Cs₃PdF₅ in P4/mbm, (0 0 1) slab; r2SCAN+rVV10; surface energy γ 0.42 J/m²